Q: What does HSE06 give for trigonal In4Sn4Bi3Sb (P3m1, No. 156) (remark: doubtful: it includes the strain energy of another functional's geometry)?
A: The mixing energy relative to InSnSb and InSnBi in the P3m1 structure is 1.835 meV atom⁻¹.

Q: What does HSE06 give for In4Sn4BiSb3 (P3m1) (remark: doubtful: it includes the strain energy of another functional's geometry)?
A: The mixing energy relative to InSnSb and InSnBi in the P3m1 structure is 1.234 meV atom⁻¹.